First-principles data

DFT-r2SCAN run on elemental silicon (Fd-3m, #227), K interstitial at the 90° Shockley partial dislocation, Burgers vector 1/6⟨112⟩, line along ⟨110⟩, glide plane (111), core structure: glide set, with the double-period reconstruction, one defect per 15.4 Å of line (remark: this method missed its lab check) finished: segregation energy to the dislocation with EF at VBM + 0.07 eV, sign chosen so that positive means attraction = 2.87 eV, segregation energy to the dislocation with EF at VBM + 0.59 eV, sign chosen so that positive means attraction = 2.82 eV
B2GP-PLYP-D3(BJ)//ωB97X-D3(BJ) run on gaseous IrO4, name: iridium tetroxide (remark: not checked against measurements; the double hybrid and the other functionals disagree) finished: vertical ionization potential = 9.08 eV
RPBE on rescaled r²SCAN geometries run on aluminium (Fm-3m, #225), freestanding 1.13 nm thick membrane with (110) surface orientation, made, number of atomic layers: 8, T: 300 K, transport axis: [1-10] (remark: not checked against measurements) finished: ballistic conductance per unit width at E − EF = -0.2 eV = 20.8 G₀/nm, ballistic conductance per unit width at E − EF = -0.1 eV = 21.3 G₀/nm, ballistic conductance per unit width at E − EF = +0.1 eV = 20.1 G₀/nm, ballistic conductance per unit width at E − EF = +0.2 eV = 19.4 G₀/nm
RPBE on rescaled r²SCAN geometries run on TiAl3 (I4/mmm), interstitial H, under 1 bar of H2, if no compound forms (remark: not checked against measurements) finished: log₁₀ ceq (dissolved H atoms per host atom, T = 100 °C) = -7.5, log₁₀ ceq (dissolved H atoms per host atom, T = 400 °C) = -5.7, log₁₀ ceq (dissolved H atoms per host atom, T = 800 °C) = -4.8
LAK on r²SCAN geometries run on amorphous In-Ga oxide (In:Ga = 1:1), Ga atom (neighbours O at 1.81, 1.82 and 1.83 Å; nearest metal Ga at 2.71 Å; 1.75 Å from the defect) at an O vacancy (charge +1; the missing O was bonded to 1 In and 2 Ga; nearest metals Ga at 1.7 Å, Ga at 1.7 Å, In at 2.6 Å, In at 3.6 Å and In at 3.9 Å) (remark: not checked against measurements; a learned potential made the glass; the isotropic part lacks core polarization; this form is never the stable one in HSE06) finished: isotropic hyperfine coupling a_iso of gallium-69 = 577 MHz, smallest-magnitude principal value of the ⁶⁹Ga hyperfine tensor = 521 MHz, ⁶⁹Ga hyperfine tensor eigenvalue of second-largest magnitude = 524 MHz, ⁶⁹Ga hyperfine principal value (largest in magnitude) = 688 MHz
DFT-HSE06 run on interstitial hydrogen in amorphous indium gallium zinc oxide (In:Ga:Zn = 4:2:3), 24 sampled electron trap sites, EF at the CBM (remark: a learned potential made the glass) finished: site fraction with stable q = +1 = 100 %
PBEsol (partly with r²SCAN force constants) + T-matrix and Boltzmann transport run on zinc-blende boron nitride, substitutional H on the N site (HN), charge state +1, 1 unpaired electron, free-carrier scattering neglected, defect concentration 1 × 10²⁰ cm⁻³ (remark: the same calculation in r2SCAN missed its lab check on dopants that give free carriers; the defect's scattering is probably a little low; leaves out scattering by the defect's spin or reorientation; from a small supercell, whose images affect the defect strongly) finished: phonon thermal conductivity kph at room temperature for a Casimir length of 20 nm = 51.4 W/mK, phonon thermal conductivity kph at room temperature for a Casimir length of 100 nm = 110 W/mK, phonon thermal conductivity kph at room temperature for a Casimir length of 1000 nm = 182 W/mK
HSE06 on r²SCAN geometries run on aluminium nitride (P63mc, #186), TED, Burgers vector 1/3⟨11-20⟩, line along [0001], glide plane (1-100), core structure: 4 ring, dipole array with cores 18 Å apart (remark: this method missed its lab check) finished: E_HOMO − E_VBM(bulk), with bulk Eg = 5.59 eV = 0.50 eV, E_LUMO − E_VBM(bulk) (bulk Eg = 5.59 eV) = 4.82 eV
RPBE//rev-vdW-DF2 run on reaction Ni(Me-amd)* + O* → Ni* + CH3NC(CH3)(O)NCH3* on Ni(111), Me-amd: N,N'-dimethylacetamidinate finished: energy barrier measured from the isolated adsorbed reactants = 2.30 eV
a mean-field microkinetic model on RPBE//rev-vdW-DF2 (worse than guessing on published processes) run on Co(CH2CHCH2)(CO)3/Al(CH3CH(CH2)CH3)3 thermal ALD process for CoAl on Al/Co-terminated CoAl(110), doses: 10 Pa for 2 s then 100 Pa for 10 s, with 5 s purges (remark: this model missed its lab check; growth from the precursor alone may be false; the model has no sink for the precursor's carbon, so any that stays limits growth; no growth of CoAl; that may be false, as this functional puts deposition too far uphill) finished: net Al gain per ALD cycle at a substrate temperature of 100 °C = 0.00 atoms/nm², net Co gain per ALD cycle at a substrate temperature of 100 °C = 0.00 atoms/nm², net Al gain per ALD cycle at a substrate temperature of 200 °C = 0.00 atoms/nm², net Co gain per ALD cycle at a substrate temperature of 200 °C = 0.00 atoms/nm², net Al gain per ALD cycle at a substrate temperature of 300 °C = 0.00 atoms/nm², net Co gain per ALD cycle at a substrate temperature of 300 °C = 0.00 atoms/nm²
RPBE run on tetragonal pentatungsten trisilicide (remark: not checked against measurements) finished: specific Sharvin conductance, (001) plane = 0.427 ×10¹⁵ S/m², specific Sharvin conductance, (100) plane = 0.493 ×10¹⁵ S/m², specific Sharvin conductance, (110) plane = 0.470 ×10¹⁵ S/m², specific Sharvin conductance, (101) plane = 0.456 ×10¹⁵ S/m², specific Sharvin conductance, (111) plane = 0.463 ×10¹⁵ S/m², ballistic conductance per area, mean over all planes = 0.475 ×10¹⁵ S/m²
LAK on r²SCAN geometries run on amorphous InGaZnO4, O atom (of a hydroxyl; neighbours Zn at 1.95 Å (which has 4 O), In at 2.11 Å (6 O), In at 2.41 Å (6 O); H at 0.979 Å; 0.98 Å from the defect) at interstitial H (charge +1; as a hydroxyl; nearest metals Zn at 2.3 Å, Zn at 2.5 Å, In at 2.5 Å, In at 2.6 Å and In at 2.8 Å) (remark: such values missed their lab check; a learned potential made the glass) finished: ¹⁷O quadrupole coupling constant (C_Q) = -5.24 MHz, η (EFG) = 0.35
r²SCAN on r²SCAN+rVV10 geometries run on Si0.5Ge0.5(100)-(2×1), with one H on each dimer atom, surface Si atom (bonded to H, Si and Ge, and to C of the adsorbate; level with the adsorbate-free surface's top heavy atom) beside reacted CF2 (inserted into a surface Ge-Si bond), coverage 0.82 per nm² (remark: one random arrangement of the alloy; other products may be lower) finished: ground-state Bader charge of Si = 1.39 e, Bader charge on Si in the core-hole state, including the charge of the hole = 0.23 e
r²SCAN ΔSCF on r²SCAN+rVV10 geometries run on H_fcc/Ru(0001) at θ_H = 1, O atom (in C2H2F3O2; bonded to C, and to 3 Ru of the surface) of reacted CF3COOH (turned into C2H2F3O2 (with H from the slab, on Ru)), areal coverage of 0.99 per square nanometer (remark: not checked against measurements; other products may be lower) finished: O 1s binding energy shift relative to O bonded to C in gas-phase CF3COOH (work function of the adsorbate-free surface added) = -3.14 eV, initial-state contribution to the O 1s core-level shift relative to O bonded to C in gas-phase CF3COOH, with the work function of the adsorbate-free surface added = 1.00 eV, O 1s core-level shift minus its initial-state part, both relative to O bonded to C in gas-phase CF3COOH and with the adsorbate-free surface work function added = -4.14 eV
LAK on r²SCAN geometries run on Si3Ge (P-4m2) with In on 4.17% of the Si sites (1.5×10²¹ cm⁻³), ordered alloy, periodic array of neutral dopants, site beside 2 Si and 2 Ge, at the undoped r2SCAN lattice, site symmetry mm2, no spin-orbit coupling (remark: not checked against measurements; another form is close in energy, and other methods may prefer it; the band is ill-defined at some k-points) finished: EV − EF = 0.380 eV, EC − EF = 1.075 eV
a collision-limit estimate on ωB97M-V//PBE0-D3(BJ) run on gas-phase reaction Hf(OH)4 → Hf(OH)3 + OH (remark: not checked against measurements) finished: common logarithm of an upper bound on the high-pressure-limit rate constant in s⁻¹ at 200 °C = -42.9, common logarithm of an upper bound on the high-pressure-limit rate constant in s⁻¹ at 300 °C = -32.5, common logarithm of an upper bound on the high-pressure-limit rate constant in s⁻¹ at 400 °C = -25.3
r²SCAN-D4//ωB97X-D3(BJ) run on gas-phase DEA reaction e⁻ + RhI → Rh + I⁻ (remark: not checked against measurements; a ground state's spin is unsure; an atom's spin-orbit lowering may be too small) finished: 0 K thermochemical limit for the reaction = -0.32 eV
DFT-r2SCAN run on amorphous oxide with a metal composition of In:Ga:Zn = 2:1:3, Zn atom (bonded to 4 O; to 5 O without the defect; 2.18 Å from the defect) at an O vacancy holding two H (charge +2; as one H on metal and a hydroxyl; the missing O was bonded to 1 In and 3 Zn; nearest metals Zn at 1.7 Å, Zn at 2.2 Å, Zn at 2.2 Å, In at 2.5 Å and Zn at 3.0 Å) (remark: such values missed their lab check; a learned potential made the glass) finished: ⁶⁷Zn NQCC (C_Q) = -18.3 MHz, η (EFG) = 0.64
rev-vdW-DF2 run on ZrI4 adsorbed on Si-terminated ZrSi2(021) (axes c < a < b) (remark: this method missed its lab check on binding energies; some starts fell apart, so it may be short-lived) finished: ΔG_ads (harmonic approximation, 200 °C, 10 Pa) = -0.90 eV, ΔG_ads (harmonic approximation, 300 °C, 10 Pa) = -0.62 eV, ΔG_ads (harmonic approximation, 400 °C, 10 Pa) = -0.35 eV
r²SCAN+rVV10 run on atomic Cl adsorbed on TiN(111), with a full layer of O in the places of the next N, surface concentration 1.08E14 cm-2 (remark: an idealized termination; a bond of the surface opens) finished: adsorbate charge state from Bader charge analysis (net charge, electron gain negative) = -0.54 e, work function change upon adsorption = -0.05 eV, absolute Hirshfeld spin moment of the adsorbate = 0.00 μB
ωB97M-V/C-PCM//B3LYP-D4 run on germanium–hydrogen bond cleavage by HF in aqueous media for germanium modeled as a Ge(GeH3)F2–H cluster, 1 M etchant, 3 more waters treated explicitly, associative channel (remark: this method missed its lab check) finished: ΔGRC relative to isolated reactants (T = 25 °C) = 35.1 kJ/mol, Gibbs free energy of the first transition state (Ge-F bond formation and H transfer) relative to the separated reactants at 25 °C = 29.8 kJ/mol, relative Gibbs energy of the intermediate adduct (25 °C, separated reactants taken as zero) = 33.6 kJ/mol, ΔG(separated reactants → TS2) for Ge–H bond cleavage with transfer of H at 25 °C = 118.8 kJ/mol, relative Gibbs energy of the post-reaction complex (25 °C, separated reactants as zero) = -9.8 kJ/mol
rev-vdW-DF2 run on CH3C adsorbed on θ-CuAl2(001) with Al termination finished: sum of net atomic Bader charges over the adsorbate = -1.98 e, work function shift on adsorption at 1 adsorbate per 1.46 nm² = -0.01 eV, highest harmonic vibrational frequency of the adsorbate = 2946 1/cm
DFT-PBEsol run on bcc Mo Σ19 (116)[1-10] symmetric tilt grain boundary containing C, one segregated atom for every 0.61 nm² of boundary (remark: only its sign in r2SCAN was checked against measurements) finished: ΔW_sep per solute atom (Rice-Wang), solute at the most stable site of either fracture surface, negative for embrittlement = -0.05 eV
rev-vdW-DF2//r²SCAN+rVV10 run on amorphous WO3 with an OH density of 4.1 nm⁻², as a model of native W oxide, reaction O-H* + Ru(acac)3 → O-Ru(acac)2* + Hacac (Ru(acac)3 = tris(acetylacetonato)ruthenium), 1.46 nm² supercell (remark: not checked against measurements; one patch of a glass that a learned potential made) finished: reaction energy between isolated reactants and isolated products = -1.18 eV